When tetragonal CdIn2GeAs4 in I-4, No. 82 is calculated with r2SCAN+rVV10, the theoretical electronic band gap is 0.00 eV. We ran r2SCAN+rVV10 on Ag4ZnS3 in Cc and found that its average volume per atom is 19.3 Å3/atom. We ran r2SCAN on tetragonal Rb3Rh4F16 in P-4m2, No. 115 and found that its crystallographic density Dx is 4.33 g/cm³, its energy relative to the most stable decomposition products is 71 meV/atom, its atomisation energy per atom is 3.75 eV atom⁻¹ and its DOS at the Fermi level is 0.74 per eV per atom. When tetragonal ZnCrTiSe3S in P4/nmm, No. 129 is calculated with r2SCAN+rVV10, the formation energy is -0.84 eV atom⁻¹. We ran r2SCAN+U+rVV10 on orthorhombic TiSbO2 in Cmc21, No. 36 and found that its formation energy is -2.43 eV atom⁻¹. When tetragonal K13Fe17O32 in I-4, No. 82 is calculated with HSE06, the average volume per atom is 16.0 Å3/atom. When the (01-1) surface of Er6CoBr10 in P-1 is calculated with r2SCAN+rVV10, the surface formation energy is 0.30 J/m². When tetragonal Zr2CrAg in P4/nmm, No. 129 (non-spin-polarized) is calculated with r2SCAN, the crystallographic density Dx is 7.79 g/cm³, the atomisation energy per atom is 4.36 eV atom⁻¹ and the DOS at the Fermi level is 0.89 per eV per atom. We ran r2SCAN on the (-111) facet of triclinic Zn2(SeO3)(SeO4) in P1, No. 1 and found that its surface formation energy is 0.48 J/m². When hexagonal TiFeGe in P-62m, No. 189 is calculated with r2SCAN, the magnetization M is 0.00 Bohr magnetons per atom. When cuprite-type aurous oxide is calculated with r2SCAN+U, the crystallographic density Dx is 12.88 g/cm³. We ran r2SCAN+rVV10 on trigonal CuSn2Bi3 in P3, No. 143 and found that its formation energy is 0.03 eV atom⁻¹.